Simulation summary

* α-OSn, vacancy–yttrium defect pair (V_Sn–Y_Sn), charge -1, atom: Sn with 3 O at 2.11 to 2.18 Å, 2.2 Å from the defect: HSE06 ΔSCF on r²SCAN geometries (remark: such values missed their lab check, which had only other elements) Sn 3d core-electron binding energy shift (ΔCEBE) relative to the pristine lattice -0.26 eV